Simulation summary

scrutinyite (PbO2) by r²SCAN => K_0 124 GPa [experimental value: bulk modulus = 141 GPa (II)]